DFT results

Within r2SCAN ΔSCF on r2SCAN+rVV10 geometries, a surface O atom (bonded to Zn, and to Zr of the adsorbate; 0.5 Å above the adsorbate-free surface's top heavy atom) beside the adsorbed product of the step O-H* + ZrCl4 → O-ZrCl3* + HCl on (0001)-oriented wurtzite-phase ZnO, surface-hydroxylated to 5.6 bridging OH groups/nm² (surface coverage 0.92 nm⁻²) (remark: its lab check passed, but had no case like this; the slab has an unscreened polarization field; the product may have lower forms) is found to have a final-state (screening) contribution to the O 1s binding energy shift from the substrate line of 0.18 eV.